First-principles data

| crystal | symmetry | system | theory | remark | result |
|---|---|---|---|---|---|
| LaPt3Al2 | No. 191 | sheared by +2.25% between the [0001] and [11-20] axes | DFT (PBEsol) | without LO-TO splitting | top optical phonon 378 cm-1 |
| B19 MoIr | No. 51 | - | HSE06 hybrid DFT | doubtful: it includes the strain energy of another functional's geometry | energy of formation -0.35 eV/atom |